First-principles data

the pre-reaction adduct of MoOF4 with the OSiH2OSiH2 ring en route to MoO(OSiH2OSiH2F)F3 in the gas phase (singlet; second reactant: a molecular model of a siloxane ring of two Si; surface modeled: silica) was studied in ωB97M-V//ωB97X-D3(BJ) (remark: not checked against measurements), where its enthalpy at 298 K relative to the separated reactants equals -78.0 kJ/mol.
Within r2SCAN, nonstoichiometric wurtzite-type Zn0.67Mg0.33O in which 2.08% of the oxygen positions are left empty and uncompensated (fully relaxed, single Zn32Mg16O47 SQS) (remark: not checked against measurements) is found to have a lattice constant a of 3.237 Å and a lattice constant c of 5.157 Å.
The reaction SiHCl3(g) → SiHCl2* + Cl* (dissociative adsorption; SiHCl2 goes to the Ge atom and Cl to the Si atom) at two neighbouring rebonded atoms at a step's foot (bare Si and bare Ge) on otherwise H-covered Si(001)-2×1 with rebonded SB steps (4.73 nm² cell) was studied in HSE06-D3(BJ)//r2SCAN+rVV10 (remark: not checked against measurements), where its adsorption energy before reaction (negative if bound) equals -0.63 eV and its reaction energy (from the separated reactants to the product) equals -2.53 eV.
A Si atom (in H7NSi3; bonded to 3 H and N, and to Ti of the surface) of reacted trisilylamine (split into H8NSi3 (on Si and Ti) and H (on Si and Ti)) on pristine (001) facet of C54-type TiSi2 (coverage 0.64 × 10¹⁴ cm⁻²) was studied in r2SCAN ΔSCF on r2SCAN+rVV10 geometries (remark: its lab check passed, but had no case like this; the thin slab distorts; the surface is metastable, as it has a lower form; other products may be lower), where its core-level Si 2p3/2 binding energy (from the Fermi level, calibrated to one measured line) equals 101.32 eV, its core-level Si 2p3/2 binding-energy shift (relative to the substrate's own line) equals 2.34 eV, its initial-state part of the Si 2p3/2 shift (relative to the substrate's own line) equals 1.07 eV and its final-state (screening) part of the Si 2p3/2 shift (relative to the substrate's own line) equals 1.27 eV.
O_i in amorphous InGaZnO4 generated with a cooling rate of 3 K/ps (site of a peroxide dumbbell at defect charge 0, one O lying 2.02 Å from Ga and 2.22 Å from In, its partner 2.16 and 2.24 Å from two In atoms) was studied in DD-PBE0 (remark: a learned potential made the glass; not checked against measurements, and a related check on crystals missed; one site in one model), where its transition level below conduction band (0/-2) equals 1.42 eV and its transition level above valence band (0/-2) equals 2.25 eV.
Within rev-vdW-DF2, amidinate ligand loss (Al(Me-amd)I* → AlI* + Me-amd*) on the Al/Sc termination of Al3Sc(111) (Me-amd: N,N'-dimethylacetamidinate) (remark: this method missed its lab check; DFT didn't follow the whole path) is found to have an activation barrier from the adsorbed reactant of 0.49 eV.
The reaction Mo(PhEt)2 → C16H19Mo* + H* (by C-H scission; Mo(PhEt)2 = bis(ethylbenzene)molybdenum) at a full inhibitor layer of ethanol (bound by EtOH → C2H5O* + ½ H2; 5.9 per nm²) on pristine Mo(110) (1.54 nm² slab cell, gas phase at 10 Pa) was studied in transition-state theory on optB88-vdW//r2SCAN+rVV10 (remark: not checked against measurements; an unconfirmed saddle; assumes that the H is carried off; with estimated vibrations), where its log10 of the net rate per site in s⁻¹, ignoring competing reactions (150 °C) equals -7.5, its log10 of the net rate per site in s⁻¹, ignoring competing reactions (250 °C) equals -6.5 and its log10 of the net rate per site in s⁻¹, ignoring competing reactions (350 °C) equals -5.8.
Si(100)-(2×1) with one Cl on each dimer atom and adsorbed SiH2I2 (intact molecule, surface coverage 0.85 nm^-2) was studied in r2SCAN+rVV10 (remark: not checked against measurements; at best metastable, as a reacted form is lower in r2SCAN+rVV10), where its adsorption energy (negative if bound) equals -0.33 eV.
An O_N center in β-N4Si3 (nitrogen site having 3 silicon neighbours, mean distance 1.74 Å, excess of spin-up over spin-down worth 1 μB at charge -2 and 0 μB at charge -3, charge -2 relaxed to a metastable form) was studied in DD-r2SCAN (remark: it has rearranged away from the named sites; one charge is never the lowest (negative U); such values missed their lab check), where its vertical emission energy if radiative (electron capture at charge -2) equals 1.67 eV, its vertical photoionization energy (electron release from charge -3) equals 3.68 eV, its vertical emission energy if radiative (hole capture at charge -3) equals 3.27 eV and its vertical photoionization energy (hole release from charge -2) equals 5.28 eV.
A Zn_i center in 2H-AlN was studied in DD-RSH-CAM, where its distance from the Zn atom to its nearest neighbour, N (charge +2) equals 1.89 Å, its distance from the Zn atom to its nearest neighbour, N (charge 0) equals 1.90 Å and its distance from the Zn atom to its nearest neighbour, N (charge -1) equals 1.85 Å.
the gas-phase dissociative electron attachment e⁻ + MoCl4(OEt) → MoCl3(OEt) + Cl⁻ was studied in ωB97M-V//ωB97X-D3(BJ) (remark: not checked against measurements), where its thermochemical threshold energy at 0 K equals -1.31 eV.
A Zr_Ge center in α-quartz GeO2 was studied in DD-RSH-CAM, where its distance from the Zr atom to its nearest neighbour, O (charge +2) equals 1.85 Å, its displacement of the Zr atom from the lattice site (charge +2) equals 1.45 Å, its distance from the Zr atom to its nearest neighbour, O (charge +1) equals 1.89 Å, its displacement of the Zr atom from the lattice site (charge +1) equals 0.85 Å, its distance from the Zr atom to its nearest neighbour, O (charge 0) equals 1.92 Å and its displacement of the Zr atom from the lattice site (charge 0) equals 0.12 Å.
Within LAK on r2SCAN geometries, the F-43m InAs host with zinc incorporated at 3.7% of the indium lattice positions (6.6×10²⁰ cm⁻³) (neutral dopants in a periodic supercell, lattice constants fixed at the undoped r2SCAN+rVV10 values, without SOC) (remark: not checked against measurements) is found to have a number of free holes per dopant of 1.
One HF molecule in SiO2 (amorphous, densified) (most favorable site in one cell, center to nearest glass atom 2.47 Å before insertion, shortest contact after insertion 1.57 Å for H–O) was studied in r2SCAN+rVV10 (remark: not checked against measurements; the glass is a bond-switching model), where its solution energy (from the free gas, negative if bound) equals -0.46 eV and its zero-point correction to the solution energy equals 0.09 eV.
Within r2SCAN, interfacial Cl at coincident Cu(001)/TiN(001) (one solute atom per 0.83 nm², with TiN strained 1.5% and 1.5% to fit a 13:9 surface-cell match at 33.7° rotation) (remark: this method missed its lab check; an idealized interface, with no sites tried inside the TiN; a lower, rearranged form on a fracture surface isn't counted; a lower, rearranged form isn't counted) is found to have a Rice-Wang change in the work of separation per solute atom (negative if embrittling) (solute on the TiN fracture surface) of -2.49 eV and a change in the work of separation per area (solute on the TiN fracture surface) of -0.48 J/m².
Within ωB97M-V//ωB97X-D3(BJ), the gas-phase dissociative ionization e⁻ + InHMeCl → InHCl + CH3⁺ + 2 e⁻ (remark: not checked against measurements) is found to have a thermochemical threshold energy at 0 K of 12.46 eV.